Computed values

When the etch step (*O)Si(OH)3 + H2O(g) → *OH + Si(OH)4(g) (H2O breaking the last Si-O back bond; once the site has reacted with 2 H2O) on α-cristobalite SiO₂(101) with 4.9 × 10¹⁴ NH₂ cm⁻² (1.63 nm² cell) is calculated with r²SCAN+rVV10 (remark: the surface is metastable, as it has a lower form), the ZPE(TS) − ZPE(adsorbed reactant) is -0.07 eV, the ZPE correction to the transition-state energy relative to the separated reactants is 0.07 eV, the vibrational zero-point correction to ΔE_ads of the unreacted molecule is 0.14 eV and the zero-point contribution to ΔE_rxn from separated reactants to separated products is 0.04 eV.
We ran HSE06 on H_i (intralayer) in free-standing monolayer 1T-PtS₂ and found that its stable charge state at midgap Fermi level is 0.00 e, its most positive stable charge state is 1 e and its lowest stable charge state is -1 e.
We ran r²SCAN ΔSCF on a Ga atom (with a share of the trapped electrons; neighbours O at 1.89, 1.91 and 2.03 Å; nearest metal Ga at 2.44 Å; 2.77 Å from the defect) at interstitial H (charge -1; as a hydroxyl; nearest metals Ga at 2.2 Å, In at 2.6 Å, Ga at 2.8 Å, Ga at 2.8 Å and Ga at 3.1 Å) in amorphous In-Ga oxide (In:Ga = 1:5) (remark: not checked against measurements; a learned potential made the glass; metals trap two of the electrons, and in HSE06 such forms are almost never as stable as charge +1; includes a lasting rearrangement of the glass; without the cell's charged background, about 0.2 eV higher per unit of positive charge) and found that its core-electron binding energy shift ΔCEBE of Ga 2p from the Ga mean in the defect-free film is -0.45 eV.
When a surface O atom (bonded to H and Zn, and to Cl of the adsorbate; donating an H bond to O; 0.5 Å above the adsorbate-free surface's top heavy atom) beside intact adsorbed ClF3 on hydroxylated w-ZnO(0001) with a bridging OH coverage of 5.6 nm⁻² (coverage 0.92 per nm²) is calculated with r²SCAN+rVV10 (remark: the slab has an unscreened polarization field; partly dissociated, with a bond stretched by over 18%; at best metastable, as a reacted form is lower; a bond of the surface opens), the bond distance R(O–H) is 1.03 Å, the bond distance R(O–Zn) is 2.08 Å, the O–Cl bond length to the adsorbate is 1.79 Å and the r(H···O) as hydrogen-bond donor is 1.55 Å.
We ran r²SCAN+rVV10 on I/Si(100), coverage 8.5 I nm⁻², adsorbed on the clean p(2×2) buckled-dimer reconstruction (1.18 nm² cell) (remark: a rebuilt layer, which a real surface needn't reach; from a provisional projection) and found that its average I–Si ICOHP of added I bonded to 1 Si is -5.30 eV and its ⟨ICOBI⟩(I–Si), added I, CN_Si = 1 is 0.93.
We ran RPBE on r²SCAN+rVV10 geometries on a polar Pca2_1 Hf₀.₅Zr₀.₅O₂(001) slab between the (110) faces of two molybdenum electrodes shorted together (8 cation planes thick, ordered alloy, bcc Mo strained to fit the film, abrupt single-domain model, polarization counted from cubic fluorite, with Zn in place of all the outermost cations and 1 O removed for each outermost cation at its top interface) (remark: not checked against measurements) and found that its interface-averaged electron Schottky barrier in the up-polarized state minus that in the down-polarized state is -0.20 eV and its energy difference between the two polarisation directions (upward minus downward) is -0.74 J m-2.
When a carbon-for-oxygen substitution adjacent to a titanium-for-hafnium substitution (C_O–Ti_Hf) in HfO₂ (Pca2₁) (charge +2, at a 3-fold site of O, C1 symmetry, local vibrational mode: the only one) is calculated with r2SCAN, the kinetic energy distribution (KED) fraction for the C atom in the defect is 0.73, the mode kinetic energy fraction on O at 1.46 Å from the defect's C is 0.13, the mode kinetic energy fraction on O at 1.48 Å from the defect's C is 0.09 and the fraction of the mode's kinetic energy on a Ti atom 1.97 Å from the defect's C atom is 0.03.
We ran rev-vdW-DF2//r²SCAN+rVV10 on the etch step (*Ge)SiH3 + H2O(g) → *GeH + SiH3(OH)(g) (H2O breaking the last Si-Ge back bond) on H-terminated Ge(111) (one H per surface Ge atom) (1.25 nm² cell) (remark: not checked against measurements) and found that its adsorption energy E_ads before reaction (negative = exothermic) is -0.13 eV, its E(separated products) − E(separated reactants) is -0.27 eV, its ΔE_rxn from isolated reactants to adsorbed products (before desorption) is -0.48 eV and its desorption energy E_des of the volatile product is 0.21 eV.
We ran RPBE on r²SCAN geometries on Cr impurity in AlRh (Pm3̄m) (rich limits set by the pure elements or spontaneous vacancies, ignoring other compounds) (remark: the same calculation in r2SCAN missed its lab check; this route is in doubt) and found that its equilibrium activation energy for diffusion by the Rh vacancy mechanism, relative to its most stable site (Rh-rich limit) is 6.67 eV and its Q (V_Rh mechanism, equilibrium, Al-rich, from the most stable site) is 3.15 eV.
When a nitrogen-for-oxygen substitution adjacent to a nitrogen-for-oxygen substitution (N_O–N_O) in zircon-type HfO₄Si (in its lowest form at each charge) is calculated with HSE06 (remark: not checked against measurements), the V_rel (q = 0) is 1.7 Å³, the dE_f/dε for biaxial strain in the (001) plane, tension positive, q = 0 is 33 meV/%, the strain derivative of the defect formation energy for uniaxial stress along [100] (tensile strain positive), charge state 0, minimum over defect orientations is -10 meV/% and the maximum ∂E_form/∂ε over orientations, uniaxial tension along [100] with lateral relaxation, charge state 0 is 42 meV/%.
We ran r2SCAN on a Zn atom (neighbours O at 1.93, 2.07 and 2.17 Å; H at 1.59 Å; nearest metal Ga at 2.72 Å; 1.59 Å from the defect) at an O vacancy with one H 2.3 Å away (charge 0; as H on metal; the missing O was bonded to 1 Ga and 2 Zn; the metals nearest to the vacant site are Ga at 1.7 Å, Zn at 1.8 Å, Zn at 2.2 Å, Zn at 2.6 Å and Ga at 3.2 Å) in amorphous In-Ga-Zn oxide (In:Ga:Zn = 1:3:6) (remark: not checked against measurements; a learned potential made the glass; the isotropic part lacks core polarization; this form is never the stable one in HSE06) and found that its contact hyperfine coupling to the Zn-67 nucleus is -27.0 MHz, its ⁶⁷Zn hyperfine principal value (smallest in magnitude) is -16.2 MHz, its principal ⁶⁷Zn hyperfine coupling constant of intermediate magnitude is -28.5 MHz and its largest-magnitude ⁶⁷Zn A-tensor principal component is -36.3 MHz.
We ran harmonic transition-state theory on rev-vdW-DF2 on Al–CH₃CH(CH₂)CH₃ bond cleavage in Al(CH₃CH(CH₂)CH₃)Cl₂* to AlCl₂* + CH₃CH(CH₂)CH₃* on the Al-terminated (110) surface of D023-ZrAl₃ (remark: this method missed its lab check on barriers) and found that its log10 kf(200 °C) in s⁻¹ is 7.8, its log10 kf(300 °C) in s⁻¹ is 8.6, its log10 kf(400 °C) in s⁻¹ is 9.1, its log10 of the reverse rate constant in s⁻¹ at 300 °C, per site at unit coverages is 10.4 and its log10 of the reactive uptake coefficient per gas-surface collision at T = 300 °C is 0.0.